formula & space group & system & method & remark & result \\
\hline
(101) surface of α-cristobalite SiO$_{2}$ with a single-silanol density of 4.9 nm⁻² & - & Cl atom (in CH3Cl3W; bonded to W; accepting an H bond from O; one of 3 alike) of the adsorbed product of the step O-WCl4* + AlMe3 → O-WMeCl3* + AlMe2Cl (earlier: WCl5 binds at O-H and loses Cl as HCl), coverage 0.61 per nm² & r2SCAN on r2SCAN+rVV10 geometries & the product may have lower forms & Bader effective charge of chlorine in the ground state -0.57 e; final-state Bader charge of Cl, including the core-hole charge 0.07 e; extra electrons in the adsorbate's Bader volumes with the core hole relative to the ground state (overestimate of charge transfer) 0.15; spread of initial-state Cl 2p3/2 binding-energy shifts over like sites (maximum minus minimum) 0.54 eV \\
bare NiSi(010), in the setting Pnma, whose b is the shortest axis & - & Cl atom (in Cl4W; bonded to W) of reacted WCl5 (split into Cl4W (on Ni and Si) and Cl (on Si)), coverage 0.89 per nm² & r2SCAN on r2SCAN+rVV10 geometries & the thin slab distorts; the surface is metastable, as it has a lower form; other products may be lower; a charge-transfer final state, so the main line may lie higher & final-state Bader charge of Cl, including the core-hole charge 0.03 e; extra electrons in the adsorbate's Bader volumes with the core hole relative to the ground state (overestimate of charge transfer) 0.86 \\
adsorbate-free Ir (111) facet & - & Cl atom (in Cl3Mo; bonded to Mo) of the adsorbed product of the step MoCl4* → MoCl3* + Cl* (earlier: MoCl5 dissociates at its bond to Cl), coverage 0.98 per nm² & r2SCAN on r2SCAN+rVV10 geometries & the product may have lower forms & Bader effective charge of chlorine in the ground state -0.53 e \\
bare W(110) & - & Cl atom (bonded to Si, and to W of the surface; one of 3 alike) of intact adsorbed SiCl4, coverage 0.88 per nm² & r2SCAN on r2SCAN+rVV10 geometries & at best metastable, as a reacted form is lower & Bader effective charge of chlorine in the ground state -0.75 e; final-state Bader charge of Cl, including the core-hole charge -0.17 e; extra electrons in the adsorbate's Bader volumes with the core hole relative to the ground state (overestimate of charge transfer) 0.61 \\
(0001)-oriented AlN with three-quarters of a monolayer of fluorine atoms, referenced to the topmost aluminum layer & - & Cl atom (bonded to Si, and to Al of the surface; one of 2 alike) of intact adsorbed SiH2Cl2, coverage 1.00 per nm² & r2SCAN on r2SCAN+rVV10 geometries & the slab has an unscreened polarization field; at best metastable, as a reacted form is lower; a bond of the surface opens & Bader effective charge of chlorine in the ground state -0.74 e; final-state Bader charge of Cl, including the core-hole charge -0.03 e; extra electrons in the adsorbate's Bader volumes with the core hole relative to the ground state (overestimate of charge transfer) 0.16 \\
fluorinated ($\bar{1}$11) facet of m-HfO$_{2}$ (θ_F = 18.3 nm⁻²) & - & Cl atom (bonded to Ta, and to Hf of the surface) of intact adsorbed TaCl5, coverage 0.76 per nm² & r2SCAN on r2SCAN+rVV10 geometries & the surface is metastable, as it has a lower form; partly dissociated, with a bond stretched by over 18%; a bond of the surface opens & Bader effective charge of chlorine in the ground state -0.60 e; final-state Bader charge of Cl, including the core-hole charge 0.07 e; extra electrons in the adsorbate's Bader volumes with the core hole relative to the ground state (overestimate of charge transfer) 0.21 \\
bare monoclinic-phase ZrO$_{2}$ ($\bar{1}$11) substrate & - & Cl atom (in Cl2Si; bonded to Si; one of 2 alike) of the adsorbed product of the step SiCl3* → SiCl2* + Cl* (earlier: Si2Cl6 dissociates at its bond to SiCl3; SiCl3 = trichlorosilyl), coverage 0.75 per nm² & r2SCAN on r2SCAN+rVV10 geometries & the product may have lower forms & Bader effective charge of chlorine in the ground state -0.75 e; final-state Bader charge of Cl, including the core-hole charge 0.01 e; extra electrons in the adsorbate's Bader volumes with the core hole relative to the ground state (overestimate of charge transfer) 0.21; spread of initial-state Cl 2p3/2 binding-energy shifts over like sites (maximum minus minimum) 0.09 eV \\
Mo2C & Pbcn & interstitial Cl, most stable site, Cl next to 6 Mo and 3 C, host C displaced off the lattice sites & r²SCAN & - & Bader charge on Cl -0.84 e; Bader atomic volume of chlorine 13.7 Å3 \\
fluorinated wurtzite ZnO(0001), with 5.6 bridging F per nm² & - & Cl atom (bonded to 3 Zn of the surface) of reacted SiMe3Cl (split into C3H9FSi (with F from the slab, with no bond to the surface) and Cl (on Zn)), coverage 0.92 per nm² & r2SCAN on r2SCAN+rVV10 geometries & the slab has an unscreened polarization field; other products may be lower & Bader effective charge of chlorine in the ground state -0.64 e; final-state Bader charge of Cl, including the core-hole charge 0.02 e; extra electrons in the adsorbate's Bader volumes with the core hole relative to the ground state (overestimate of charge transfer) 0.30 \\